First-principles data

With r²SCAN, we obtain for migration of the helium interstitial in cubic Mo₃Si (Pm3̄n, cubic) (highest-energy TS for 3D migration, He coordination: 3 Mo + 1 Si) a shortest helium-molybdenum distance of 1.82 angstrom, a shortest helium-silicon distance of 2.04 angstrom, a separation of the helium atom from the closest ideal He-neighboring molybdenum lattice site of 1.61 angstrom and a helium hopping distance of 1.33 angstrom.